1. Al (space group Fm-3m, cubic), atomic fluorine adsorbed on the (111) surface, unreconstructed vicinal (332), close-packed B-type steps (triangular microfacet), terrace width 13.1 Å, one F per 8.5 Å of step length, F at a step site bound to 2 step-edge Al: PBEsol (remark: not checked against measurements) ΔE vs. lowest-energy terrace site -0.29 eV
2. NiAl (space group Pm-3m, cubic), atomic chlorine adsorbed on the (110) surface, (5 4 -1) vicinal slab (unreconstructed, steps ∥ [1-11], terrace width 10.5 Å), mid-terrace Cl, one Cl per 9.9 Å step length, bonds: 1×Al (terrace), 2×Ni (terrace): PBEsol (remark: not checked against measurements) energy relative to the best terrace site, lower of 2 distinct values 0.00 eV, relative energy vs. the lowest-energy terrace site, larger of 2 distinct values 0.03 eV
3. W (space group Im-3m, cubic), atomic carbon adsorbed on the (110) surface, unreconstructed vicinal (5 4 -1) surface, steps along [1-11], terrace width 11.6 Å, one C per 8.2 Å of step length, C at a step site, bound to 1 step-edge and 2 terrace W atoms: PBEsol (remark: not checked against measurements) ΔE vs. lowest-energy terrace site 0.27 eV
4. Cu (space group Fm-3m), adsorbed atomic I on the (111) surface, unreconstructed, with the A step (close-packed, with a square microfacet), on the vicinal (557) surface with terraces 12.4 Å wide, one I per 7.6 Å of step, with I in the terrace's middle, in an hcp hollow, bonded to 3 Cu of the terrace: RPBE on rescaled PBEsol geometries (remark: not checked against measurements) ΔE vs. lowest-energy terrace site 0.03 eV